Calculated properties

compound; symmetry; system; method; remark; ω_max(Γ) [cm-1]
tetragonal ordered AgIn₀.₅Ga₀.₅Te₂; #82; at a pressure of 8 GPa; rev-vdW-DF2; without LO-TO splitting; 226
tetragonal Cs₂TlVSe₄; #121; -; HSE06; without LO-TO splitting; 387
rhombohedral Ga₂Al₅Sb₇; #160; -; PBEsol; without LO-TO splitting; 326
tetragonal ordered IrGa₀.₅Al₀.₅; #123; -; PET-OMAD-S (machine-learned potential); without LO-TO splitting; 361
Ba4BiTe2Br; I4/mmm; on the lattice of Sr4BiTe2Br; PBEsol+D3; without LO-TO splitting; 157
tetragonal LaScS₂; #123; -; HISS; without LO-TO splitting; 340
tetragonal RbTaAs₂; #122; cell parameters taken from KTaAs₂; r2SCAN; without LO-TO splitting; 312
orthorhombic MoV₃C₄; #25; -; PBEsol; without LO-TO splitting; 696